Calculated properties

crystal	space group	method	remark	result
BaCe2Se3	P-3m1	r2SCAN	-	density of electronic states g(E) within roughly 0.2 eV on either side of the Fermi level 1.608 states/eV per atom; electron spin polarization in an energy window around EF 77.18 %; maximum site-projected spin moment 1.173 Bohr magnetons
CrZnAl2	I-4m2, #119	LAK	doubtful: a missing or small moment may come from starting with too little spin, or none	density of electronic states g(E) within roughly 0.2 eV on either side of the Fermi level 0.215 states/eV per atom; mean Fermi velocity ⟨vF⟩ 1.519 10⁵ m/s
LaYIr2B2N2	P4mm, #99	HSE06	-	density of electronic states g(E) within roughly 0.2 eV on either side of the Fermi level 0.155 states/eV per atom
Ag4CuGaAs	P4/mmm, #123	optB88-vdW	-	density of electronic states g(E) within roughly 0.2 eV on either side of the Fermi level 0.342 states/eV per atom